formula; symmetry; method; remark; ΔEf [eV per atom]; expt.
Cu6SnMoSe4S4; Imm2; r²SCAN; -; -0.46; -
Au2 K1; Imma; r²SCAN; -; -0.25; -
Ag2 Br4 Cl2 Hf1; C2/m; PBEsol; -; -1.09; -
Cu4 Hg3 La2 Zn1; C222; PET-OMat-S (machine-learned potential); -; -0.20; -
Na1 Sb1 Se2; R3m; WC; -; -0.61; -
Hf1 Mn1 N2; P3m1; r²SCAN; doubtful: a missing or small moment may come from starting with too little spin, or none; -0.94; -
H1 O1 Y1; R3̄m; PBEsol; -; -2.34; -
WNb2Al9; Fmmm; WC; -; -0.32; -
α-hexacelsian (barium aluminosilicate); -; WC; doubtful: it includes the strain energy of another functional's geometry; -3.00; BaAl2Si2O8 (phase not stated): formation enthalpy -4222.1 kJ/mol (298 K)
Ni6In5Sn; R32; BLYP; doubtful: it includes the strain energy of another functional's geometry; -0.04; -
Mo2 Nb1 P4 Ta1; Pmm2; mBEEF; -; -0.74; -
N2Te3O2; C2/c; PBEsol; doubtful: it includes the strain energy of another functional's geometry; 0.25; -